crystal; system; method; remark; isotropic ⁹¹Zr hyperfine coupling a [MHz]
monoclinic zirconia; Cl_O–La_Zr center, charge -1, spin 1/2, on the O site with 3 Zr at a mean 2.09 Å, about C1 symmetry, nucleus: Zr with 7 O at 2.06 to 2.30 Å, 3.09 Å from the atom with the most spin; r²SCAN on HSE06 geometries; "hardly checked against measurements for such a metal; much of the isotropic part may be the PAW potential's error; the isotropic part is numerically unsure by about 3 MHz; the orbital term is left out, and may be large; the isotropic part lacks core polarization; in a test radical the isotropic part was over 25% off the all-electron value"; 28.9